## indium zinc oxide (amorphous, 5 In per 1 Zn), O atom (neighbours In at 2.08 Å (which has 5 O), In at 2.12 Å (5 O), In at 2.15 Å (6 O); 3.88 Å from the defect) at an O vacancy (charge 0; the missing O was bonded to 3 In; nearest metals In at 1.6 Å, In at 1.7 Å, In at 2.0 Å and In at 3.8 Å)
LAK with a full core hole on r2SCAN geometries results
remark: such values missed their lab check; a learned potential made the glass
chemical shift of the O K absorption edge onset vs. the same atom with the defect absent: -0.13 eV
change in oxygen K-edge X-ray absorption centroid energy from that of the same atom without the defect: 0.35 eV

## cubic Co in Fm-3m, #225, free-standing (100) nanofilm (thickness 2.94 nm), 17-monolayer film, J ∥ [011], 300 K
RPBE on rescaled PBEsol geometries results
remark: not checked against measurements; a lower magnetic state may have been missed
ballistic conductance per unit width: 54.0 G₀/nm
ballistic conductance per unit cross-sectional area: 1.39 ×10¹⁵ S/m²
ballistic conductance per area normalized to the bulk value: 0.869
σ/σ_bulk (same constant τ): 0.865
G↑/(G↑ + G↓) in the ballistic limit (↑ = majority spin): 37 %

## gaseous Nb(iPr)Cl4, name: tetrachloro(isopropyl)niobium
binary-encounter-Bethe (BEB) theory on Hartree-Fock orbitals with an ωB97M-V threshold results
remark: not checked against measurements
electron-impact total ionization cross section (TICS) at 10 eV: 0.0188 Å²
electron-impact total ionization cross section (TICS) at 12 eV: 0.294 Å²
electron-impact total ionization cross section (TICS) at 15 eV: 2.19 Å²
electron-impact total ionization cross section (TICS) at 20 eV: 7.80 Å²
electron-impact total ionization cross section (TICS) at 30 eV: 15.6 Å²
electron-impact total ionization cross section (TICS) at 50 eV: 22.0 Å²

## magnesium-doped zinc blende ZnS, 25 at.% on the cation sublattice, fully relaxed Zn36Mg12S48 supercell, one special quasi-random structure
r²SCAN results
remark: not checked against measurements
unit-cell edge length a: 5.458 angstrom

## V_Al near the SiO2/Al0.25Ga0.75N interface on the polar faces of Al0.25Ga0.75N, at 5.8 Å into Al0.25Ga0.75N off interface 1, the Al0.25Ga0.75N (0001) metal-polar face bordering SiO2, with bonds to 4 N
HISS results
remark: one site in one model; not converged with the cell's size; an unsure charge correction; the same calculation in HSE06 missed its lab check
defect transition level (-2/-3) above E_V of Al0.25Ga0.75N: 2.79 eV

## hexagonal Ti3SiC2 in P6_3/mmc, #194, iron dopant on a silicon site
optB86b-vdW on r2SCAN geometries results
remark: not checked against measurements
defect formation energy of dissolved Fe, chemical potentials fixed by bulk Fe and bulk Si: 1.63 eV

## Si in Fd-3m, Mo on Si's site at the Frank partial of interstitial type, Burgers vector 1/3⟨111⟩, line along ⟨110⟩, fault plane (111), core structure: 5/7 ring, with every atom fourfold, one defect per 15.4 Å of line
r²SCAN results
nearest-neighbor distance of Mo at the dislocation core, charge state 0: 2.37 angstrom
q_Löwdin(Mo) at the dislocation core, defect charge q = 0: 0.14 e
core-centre distance of the minimum-energy site, charge 0: 1.1 angstrom
excess Voronoi cell volume in the defect-free core at its preferred segregation site (charge state 0): -3.9 %

## transition state of the gas-phase addition MoO2(acac)2 + HI → MoO(acac)2(OH)I, singlet path; acac: acetylacetonate
ωB97X-D3(BJ) results
imag. freq. (abs. value): 142 cm-1
net Hirshfeld charge on the first reactant moiety: 0.36 e